DFT results

According to HSE06, Ba$_8$Cu$_3$Au$_3$Zn$_2$ in Fmm2, #42 has a formation energy of -0.31 eV/atom.
According to r2SCAN+SOC, the (110) surface of LaYAuZn in P4mm, #99 (7.7 Å thick) has a surface energy of 0.98 J/m2.
According to LDA, As-site Se in Sc$_4$AsSb$_3$ in Cmmm, #65 (substituted fraction x = 1/4) (remark: doubtful: it includes the strain energy of another functional's geometry) has a substitution energy of -0.86 eV.
According to HSEsol, WMn$_2$Si in Cmmm, #65 has a volume of 11.6 Å³/atom.
At the PBEsol level, Ir$_4$Bi$_3$AsS$_4$ in R3, #146 shows a bulk modulus of 152 GPa.
According to HSE06+D3(BJ), SeS3 in P1 has a hole mass (harmonic mean over directions) of 0.368 m_e.
According to r2SCAN, YPtAs in P6$_3$/mmc, #194 has a density of states within about 0.4 eV of the Fermi level of 0.248 states/eV per atom.
According to PBEsol, the (100) surface of AgSnBi in I4mm (6.7 Å film) has a surface energy of 0.51 J/m2.